Simulation summary

- intermetallic PtNi₃Al₄ [R3, rhombohedral]: PET-OMat-S (machine-learned potential) V/N 13.0 A^3/atom
- Zr₃Hf₅Si₈ (zirconium hafnium silicide) [Pmm2, orthorhombic], at 2 gigapascals: MACE-MPA-0 (machine-learned potential) V/N 17.6 A^3/atom